compound & symmetry & functional & result \\
\hline
Sn3Te2Se & C2/c & r²SCAN+rVV10 & mean Bader charge (Sn) 0.76 e; mean Bader charge (Te) -0.69 e; mean Bader charge (Se) -0.89 e \\
Nb$_{2}$Au$_{3}$ & I4/mmm & DFT (r2SCAN) & shear modulus 57.1 GPa; Young's modulus 155 GPa; Poisson ratio 0.36; density 14.8 g/cm³; hydrostatic bulk modulus 179 GPa; universal anisotropy index 0.35 \\
ordered LaSe$_{1.75}$S$_{0.25}$ & P1 & r²SCAN+rVV10 & hole mass (at 2° from [110]) 0.10 m_e; hole mass (at 29° from the normal to the bc plane) 0.41 m_e; hole mass (along c) 34 m_e \\
Ta2FeAl3 & P63/mmc & DFT (r2SCAN) & calculated band gap 0.0 eV \\
Ca$_{2}$Au$_{3}$Si & Cm & DFT (r2SCAN) & interband ε2 (0.5 eV) 35; interband ε2 (0.75 eV) 30; interband ε2 (1 eV) 25; interband ε2 (1.25 eV) 29; interband ε2 (1.5 eV) 25; interband ε2 (2 eV) 16 \\
NdN & Fm$\bar{3}$m & DFT (r2SCAN) & electrons per atom (filled shells, Nd 5d) 1.5; band centre from the valence band top (filled shells, Nd 5d) -1.73 eV; electrons per atom (filled shells, N 2p) 4.1; band centre from the valence band top (filled shells, N 2p) -1.50 eV \\
VPt6Sb & P4/mmm & DFT (r2SCAN) & mean Bader charge (V) 1.42 e; mean Bader charge (Pt) -0.40 e; mean Bader charge (Sb) 0.99 e \\
Bi$_{2}$SbSe$_{3}$ & P$\bar{3}$m1 & r²SCAN+rVV10 & states at the Fermi level 0.041 per eV per atom \\
PdAuAl2 & P4/mmm & DFT (r2SCAN) & plasma frequency 7.62 eV; rms Fermi velocity 12.7 ×10⁵ m/s; resistivity times mean free path 11.1 ×10⁻¹⁶ Ω m²; lowest plasma frequency 7.41 eV; highest plasma frequency 7.73 eV; resistivity times mean free path along best axis 10.8 ×10⁻¹⁶ Ω m² \\
C20H18O8 & P-1 & hybrid DFT (HSE06) & calculated band gap 1.3 eV \\
MgAl$_{11}$ & P6/mmm & DFT (r2SCAN) & colour CIELAB (L*) 97; colour CIELAB (a*) 0.00; colour CIELAB (b*) 0.00; colour CIELAB (C*) 0.00 \\
Ca2Au6Ga & P-3m1 & DFT (r2SCAN) & states at the Fermi level per eV per atom of its element (Ca 3d) 0.37; states at the Fermi level per eV per atom of its element (Au 5d) 0.096; states at the Fermi level per eV per atom of its element (Ga 4s) 0.099; states at the Fermi level per eV per atom of its element (Ga 4p) 0.38 \\